Crystal	Symmetry	Theory	Result
HfMoTa2Si4	#47	r2SCAN	N(E) within ~0.2 eV of E_F 0.444 states/eV per atom
AgSmS2	R-3m	PBEsol+SOC	N(E) within ~0.2 eV of E_F 2.080 states/eV per atom; maximum site-projected spin moment 5.163 Bohr magnetons; largest single-atom μ_orb (magnitude) 1.906 Bohr magnetons